First-principles data

hexagonal BaTiO3 [P63/mmc], Ag substituting for Ti (site 1 of 2), 1 in 6; r2SCAN meta-GGA; net spin magnetization integrated over the cell 1 Bohr magnetons; largest atomic spin magnetic moment 0.393 Bohr magnetons
LaPt [Cmcm]; PET-OMat-S (machine-learned potential); volume per atom 25.5 Å3/atom
Co2Pt2Ni5 [C2/m], (001) surface, 10.8 Å thick; PET-OMat-S (machine-learned potential); surface energy σ 2.19 J/m2
Sr2AgGe2 [C2/m], (010) surface, 9.3 Å film; DFT (PBEsol); surface energy σ 0.92 J/m2